DFT results

crystal & system & method & remark & transition level above valence band of SnO (0/-1) [eV] \\
\hline
an O vacancy with added H near the interface of amorphous Al2O3 on SnO(001) & 2.7 Å into the SnO from interface 1 & r2SCAN+rVV10 & one site in one model; one charge is only metastable; includes a wider rearrangement of the stack; its depth differs with its charge; the same calculation in HSE06 missed its lab check & 0.65 \\